Within r2SCAN+rVV10, the band of the Si-F stretch of F bonded to Si (the higher in wavenumber of 2 such; one mode per cell) at the reacting site before the step F* + SiF3* → SiF4 (earlier: SiF4 dissociates at its bond to F) on clean (0001) surface of ruthenium (1.0 nm² cell) is found to have an average length of the stretching bonds of 1.584 angstrom and an axial component of the bond's Cartesian interatomic force constant of 31.4 eV/Å².

Within DD-PBE0 on HSE06 geometries, N on O's site next to Ta on Hf's site in monoclinic HfO2 (P21/c) (charge +1, spin 1/2, on the O site with 3 Hf at a mean 2.08 Å, about C1 symmetry, nucleus: N with 1 Ta at 2.02 Å and 2 Hf at 2.16 to 2.22 Å, part of the defect and with the most spin) (remark: this charge is never the stable one) is found to have a ¹⁴N Fermi contact hyperfine constant of 18.2 MHz, a dipolar hyperfine coupling T of ¹⁴N (A∥ = A_iso + 2T) of 36.2 MHz, a ¹⁴N nuclear quadrupole coupling constant of 6.20 MHz and a spin density integrated over the atom's Voronoi cell of 0.828 electrons.

Within LDA on r2SCAN+rVV10 geometries, a shorted capacitor of polar (Pca21) Hf0.5Zr0.5O2 (111) between Pt(111) electrodes (10 cation planes thick, ordered alloy, fcc Pt strained to fit the film, abrupt single-domain model, polarization counted from cubic fluorite) (remark: not checked against measurements; an electrode reconstructed) is found to have an out-of-plane internal field E_int in the film (positive if parallel to the polarization) of -0.1 MV/cm.

One impact of a neutral 15 eV Ar atom on structurally rearranged model of a-Si3N4 with F and NH species (incident along the normal, aimed at a point 0.1 Å from the middle of the widest gap between the top atoms, on a line that passes 0.24 Å from H 1.7 Å below the top and 0.37 Å from N 2.5 Å below the top, slab at 0 K, depths below the host's highest atom, negative above it) was studied in r2SCAN molecular dynamics (remark: the total energy wasn't well conserved; one trajectory, not a mean; a learned potential made the glass), where its E_kin,proj(t = 57.1 fs) equals 1.43 eV, its E_kin,proj(t = 79.5 fs) equals 2.18 eV, its E_kin,proj(t = 117.5 fs) equals 1.24 eV, its E_kin,proj(t = 172.4 fs) equals 1.36 eV, its E_kin,proj(t = 195 fs) equals 1.59 eV and its E_kin,proj(t = 237.7 fs) equals 1.69 eV.

A Ga atom (bonded to 4 O; to 5 O without the defect; 2.80 Å from the defect) at interstitial H (charge -1; as a hydroxyl; nearest metals Ga at 2.4 Å, Zn at 2.7 Å, Ga at 2.8 Å, Ga at 3.0 Å and Ga at 3.0 Å) in amorphous Ga-Zn mixed oxide with a molar Ga-to-Zn ratio of 2:1 was studied in r²SCAN (remark: not checked against measurements; a learned potential made the glass; metals trap two of the electrons; without the cell's charged background, about 0.2 eV higher per unit of positive charge; with the core hole its sign may differ), where its ΔEB(Ga 1s, initial state) with respect to the pristine-film Ga average equals -0.07 eV and its change in the atom's initial-state Ga 1s binding energy on introducing the defect equals -0.03 eV.

the reaction Si2H6* → 2 SiH3* on Ni/Si-terminated NiSi(111) precovered with 1.3 iPr-amd per nm² (1.54 nm² cell, iPr-amd: N,N'-diisopropylacetamidinate) was studied in optB88-vdW//rev-vdW-DF2 (remark: not checked against measurements; an adsorbed state may be short-lived), where its surface reaction energy ΔE, each adsorbate in its own cell equals -1.14 eV.

a Si dangling bond backed by C_2O in the interface region of SiO2 on the 3C-SiC(001) substrate (0.8 Å into the 3C-SiC from interface 1, total charge 0, reaction: Si• + H2O → Si-OH + H) was studied in LC-ωPBE (remark: one path at one site in one model; the bonds that change differ from those named; a higher saddle may be missing; not checked against measurements), where its activation barrier in the forward direction equals 2.59 eV.

Within B2GP-PLYP-D3(BJ)//ωB97X-D3(BJ), the gas-phase dissociative electron attachment e⁻ + CrCp(OH) → CrCp⁻ + OH (remark: not checked against measurements) is found to have a 0 K thermochemical limit for the reaction of 3.55 eV.